Simulation summary

Crystal & Space group & Theory & Remark & Compression modulus [GPa] \\
\hline
LaLu3Se4F4 & Imm2 & PBEsol & - & 98 \\
K2AgOI & P4/mmm & PBEsol & - & 30 \\
SnHfO3 & R3m & MACE-MPA-0 (machine-learned potential) & - & 125 \\
ScInN2 & Pmmn & PBEsol & - & 194 \\
ZrAuInSn & Pmmm & PET-OMat-S (machine-learned potential) & - & 91 \\
TaVPt6 & Cmmm & PBEsol & - & 285 \\
NaSrCaInBr6 & R3 & HSE03+SOC & - & 19 \\
Ga3AlN2P2 & Cm & PET-OMat-S+D3(BJ) (machine-learned potential) & - & 112 \\
Ni5SnSb & P4/mmm & PBEsol & - & 166 \\
SnZn3Se2Te2 & Amm2 & LDA & - & 50 \\
BaSrCrTaO6 & F-43m & SevenNet-l3i5 (machine-learned potential) & not the ground state & 157 \\
HfZrAg10 & I4/mmm & PET-OMAD-S (machine-learned potential) & - & 108 \\
Fe2RuCo3Ga6 & C2/m & SevenNet-l3i5 (machine-learned potential) & - & 159 \\
PtCoNi2Si2 & P4mm & PET-OMat-S (machine-learned potential) & - & 201 \\
TiIrPtFe & Pmmm & PET-OMat-S (machine-learned potential) & - & 140 \\
YTlSTe & R3m & PET-MAD-S 1.6 (machine-learned potential) & - & 30 \\
ZrIrP & P-62m & PBEsol & - & 233 \\
AlLaSn & P4/nmm & MACE-MPA-0 (machine-learned potential) & - & 54 \\
Ni4SnSiO8 & F-43m & PBEsol & - & 194 \\
Rb2TaCl6 & Fm-3m & MACE-MPA-0 (machine-learned potential) & - & 13 \\
Cs2TlInI4 & P2/m & PET-OMat-S (machine-learned potential) & - & 11 \\
K4Li4Te3Se & Pm & PET-OMAD-S (machine-learned potential) & - & 22 \\
Zn2CdAl3Bi3Te3 & Cm & PET-MAD-S 1.6+D3(BJ) (machine-learned potential) & - & 44 \\
NbMoGe4 & C2/m & PBEsol & - & 167 \\
BaAs & P-6m2 & r2SCAN & - & 35 \\
ZrTi3S8 & R-3m & PBEsol & - & 50 \\
In3AsS2 & Immm & HSE06 & - & 65 \\
hafnium diantimonide & I4/mcm & MACE-MPA-0 (machine-learned potential) & - & 102 \\
Na2TlBiI6 & R3 & PET-OMat-S (machine-learned potential) & - & 12 \\
K2PbSnAs2 & P3m1 & LDA & - & 30 \\
Cs2PbF6 & P-3m1 & PBEsol & - & 22 \\
CaZn3W4O16 & P2 & PBEsol & - & 139 \\